DFT-r2SCAN run on rhombohedral Cu₄SrP₂ (space group #166) finished: magnetic moment = 0.00 Bohr magnetons per atom
r2SCAN+rVV10 run on trigonal Sn₂Rb₃Br₉ (space group #156) finished: volumetric mass density = 4.16 g/cc, signed distance to the hull of all other phases (positive above) = 31 meV/atom, cohesive energy per atom = 2.97 eV/atom
the Bethe-Salpeter equation (on r2SCAN's bands) run on orthorhombic CsB₃O₅ (space group #19), gap: G0W0 finished: S1 exciton binding energy (BSE) = 1.038 eV, energy difference ΔE between the first non-dark singlet state and the lowest singlet state = 0.000 meV
linear response in PBEsol run on hexagonal Pt₂ThLaSi₂ (space group #187) finished: total EPC strength = 0.94